{"formula": "melt-quenched amorphous InGaZnO4 (quench rate 270 K/ps)", "case": "O atom (bonded to 2 In and 2 Ga at 1.89 to 2.23 Å), melt-quench model no. 3, without defects", "xc": "r2SCAN with semicore states", "remark": "such values missed their lab check; a learned potential made the glass", "¹⁷O quadrupolar coupling constant C_Q [MHz]": -2.01}